hexagonal TiSiO$_{4}$ (space group P$\bar{6}$m2, No. 187), +3% [1$\bar{1}$00] uniaxial strain, lateral dimensions fixed by rigid-ion Morse (force field) → lowest q = 0 optical phonon frequency ν$_{opt}$ (minus sign if imaginary) 38.07 1/cm
monoclinic Zr$_{2}$Nb$_{3}$C$_{2}$N$_{3}$ (space group Cm, No. 8), uniaxial [100] strain of +4.5% by PBEsol → a-axis length 10.97 Å, lattice parameter b 3.151 Å, cell parameter along the c axis 7.764 Å, calculated density 7.594 g/cm3, average nearest-neighbour interatomic distance 2.208 Å, shortest center-to-vertex distance in the C coordination polyhedron 2.162 Å